{"formula": "Sr3GaO2", "sg": "C2/m", "xc": "r²SCAN", "average volume per atom [Å³ per atom]": 22.7}
{"formula": "TaMoO4", "sg": "P-1", "xc": "r²SCAN", "E_form [eV/atom]": -2.57}
{"formula": "AlB3Mo2O9", "sg": "P-3c1", "xc": "HSE", "E_form [eV/atom]": -2.34}
{"formula": "As2Ba2Mn2Te2Zn", "sg": "P-4m2", "xc": "r2SCAN+rVV10", "largest atom-resolved magnetic moment [μ_B]": 3.95, "magnetization [T]": 0.00, "lowest energy among non-FM spin configurations, referenced to FM [meV per magnetic atom]": -436}